Calculated properties

## La2Pt4Ga3Si (lanthanum platinum gallium silicide) (P-4m2), neutral silicon on the gallium site (4-fold site), 30-atom simulation cell
HISS results
D(E) averaged from about 0.4 eV below to about 0.4 eV above E_F: 0.420 states/eV per atom

## HfZr2Pd (P4/mmm)
HSE06 results
D(E) averaged from about 0.4 eV below to about 0.4 eV above E_F: 0.785 states/eV per atom

## Pd3Cu13 intermetallic (Amm2), neutral boron in an interstitial position, 32-atom simulation cell
SCAN+rVV10 results
D(E) averaged from about 0.4 eV below to about 0.4 eV above E_F: 0.280 states/eV per atom

## Ti4Mo3Al9 (P4/mmm), neutral Ti vacancy (site 3 of 3), 32-atom cell
MS-PBEl results
D(E) averaged from about 0.4 eV below to about 0.4 eV above E_F: 0.595 states/eV per atom